Calculated properties

G0W0 from r²SCAN run on α-TeO2 (P41212, tetragonal), r2SCAN-optimized structure finished: calculated band gap = 4.58 eV; vs experiment: optical gap = 3.5 eV